First-principles data

formula	space group	system	method	remark	result
Hf4Se7Te	P3m1	I substituting for Se (site 4 of 7), 1 in 21	rev-vdW-DF2	-	density of states within about 0.4 eV of the Fermi level 0.250 states/eV per atom
Ru₄Co	R3̄m, #166	-	PBEsol	-	transverse speed of sound in a polycrystal 3.904 km/s; elastic Debye temperature 550.8 K
HfTiN₂	P6₃/mmc, #194	(112̄0)-oriented surface, film 7.7 angstroms in thickness	PBEsol	-	surface energy 2.92 J/m2
HfTeH₂	R3m, #160	neutral H vacancy (VH) (site 1 of 2), 64-atom host supercell, chemical potentials taken from the elemental phases	LAK	doubtful: it includes the strain energy of another functional's geometry	formation energy 0.33 eV
In₆P₅As	Pm, #6	Si atom occupying a P lattice site (SiP) (site 2 of 5), 1 out of 10	WC	-	calculated gap between filled and empty levels 0.000 eV
RbCo₂Se₂	I4/mmm, #139	Te atom occupying a Se lattice site (TeSe), 1 out of 10	r2SCAN	doubtful: it relaxed to a cell whose proportions differ from the given one's by over 8%	density of states within about 0.4 eV of the Fermi level 0.389 states/eV per atom; spin polarisation near the Fermi level -55.43 %; net spin moment of the cell 24.95 μB; largest spin moment on one atom 2.258 μB
pyrochlore In₂Ir₂O₇	-	-	PET-OMat-S (machine-learned potential)	-	shear modulus (Hill average) 84.05 GPa; Young's modulus (Hill average) 217.5 GPa; elastic constant C11 302.5 GPa; elastic constant C12 112.4 GPa; elastic constant C44 77.42 GPa; Poisson's ratio (Hill average) 0.294
Pb₂Cd₂S₃Te	Cm, #8	-	GAM	-	mean electron effective mass 0.28 m_e
Sc₃FeC₃	Cmcm, #63	neutral Sc vacancy (VSc) (site 2 of 2), 28-atom host supercell, chemical potentials taken from the elemental phases	r2SCAN	doubtful: it includes the strain energy of another functional's geometry	formation energy 5.12 eV
BiGaO₃	R3̄, #148	-	HISS	-	calculated smallest direct gap 4.877 eV
cesium ozonide	P2₁/c, #14	(100)-oriented surface, film 11.6 angstroms in thickness	PBEsol	doubtful: the cells may differ in a second way, such as a distortion that only some of them made, so their differences needn't come from the stated change	surface energy 0.08 J/m2
Y₃Ag₃Si₂Ge	P6̄2m, #189	-	r2SCAN	-	lattice constant a 7.067 Å; lattice constant c 4.214 Å; density 6.552 g/cm³; mean distance to the nearest neighbour 2.772 Å; mean distance from Ag to its 12 nearest neighbours 3.061 Å
Y₃Tl	R3̄m, #166	at a (111) biaxial strain of +0.75%	LDA	-	density of states within about 0.4 eV of the Fermi level 1.220 states/eV per atom
TaRu	-	(010) surface slab, about 10 Å thick, with nickel in place of the outermost ruthenium	PBEsol	-	density of states within about 0.2 eV of the Fermi level 1.250 states/eV per atom
Cs₂CdNiF₆	Fm3̄m, #225	-	r2SCAN	not the ground state	formation energy -2.65 eV/atom
Cr₂S₃Se	P3m1, #156	neutral Se vacancy (VSe), 24-atom simulation cell	SCAN+rVV10	doubtful: the cells may be in different spin or electronic states, so their differences needn't come from the stated change	net spin moment of the cell 8 μB
Zr₂N	P3̄m1, #164	-	r2SCAN	-	density of states within about 0.4 eV of the Fermi level 0.722 states/eV per atom; shear modulus (Hill average) 43.17 GPa; Young's modulus (Hill average) 118.4 GPa; elastic constant C11 300.8 GPa; elastic constant C12 51.53 GPa; elastic constant C13 92.36 GPa
Co2NiAl3	P3m1	(11-20) surface, 5.4 Å film	HISS	-	net magnetic moment 0.60 μB/atom
Ta₂As₃P	C2/m, #12	Pb atom occupying an As lattice site (PbAs) (8-fold site), 1 out of 18	HSE06	-	density of states within about 0.4 eV of the Fermi level 0.153 states/eV per atom
Bi₂SbTe	R3̄m, #166	-	PET-MAD-S 1.6 (machine-learned potential)	doubtful: it relaxed to a cell whose proportions differ from the given one's by over 8%	shear modulus (Hill average) 20.44 GPa; Young's modulus (Hill average) 54.80 GPa; elastic constant C11 84.95 GPa; elastic constant C12 35.35 GPa; elastic constant C13 51.01 GPa; elastic constant C33 71.09 GPa
Nb₂Pt	-	(101) surface slab, thickness t ≈ 12 Å	HSE06	-	calculated band gap 0.00 eV
Hf₄IrAu	P4/mmm, #123	(110)-oriented surface, film 6.8 angstroms in thickness	r2SCAN+D3(BJ)	-	calculated band gap 0.00 eV
Pb₃CdS₂Se₂	R3̄m, #166	(112̄0)-oriented surface, film 4.2 angstroms in thickness	r2SCAN	-	electron affinity 2.97 eV
HfFe4Ge2	P42/mnm	(100) surface, 3.5 Å film	HSE06	-	work function 4.28 eV